Computed values

Crystal	System	Method	Remark	Arrhenius activation energy referenced to the adsorbed state at 250 °C [eV]	log10 of the first-order rate constant for reaction of the adsorbed species, in s⁻¹, at 250 °C	Decadic logarithm of the reverse reaction rate constant, k in s⁻¹, at 250 °C	Arrhenius activation energy for product desorption into the gas phase at 250 °C [eV]	log10 of the desorption rate constant of the gaseous product in s⁻¹ at 250 °C	log10 of the reaction probability at 250 °C
Ru(0001) (clean surface)	reaction C8H17S* + H2O → OctSH + OH* at a full inhibitor layer of 1-octanethiol (bound by OctSH → C8H17S* + ½ H2; 5.7 per nm²), 1.57 nm² supercell, gas pressure 10 Pa	transition-state theory on rev-vdW-DF2//r²SCAN+rVV10	r2SCAN+rVV10 missed its lab check on layers' densities and losses	1.75	-4.6	12.7	0.88	11.7	-20.3